{"compound": "BaLa2MgRu", "space_group": "P4/mmm", "method": "r2SCAN meta-GGA", "V/N [Å^3/atom]": 33.8}
{"compound": "Tl2InPuBr8", "space_group": "P2/m", "method": "r2SCAN+rVV10", "V/N [Å^3/atom]": 35.5}
{"compound": "IrV2S4", "space_group": "C2/m", "method": "r2SCAN meta-GGA", "V/N [Å^3/atom]": 16.3}
{"compound": "Na2CuZnF6", "space_group": "P21/c", "method": "r2SCAN+U", "V/N [Å^3/atom]": 11.5}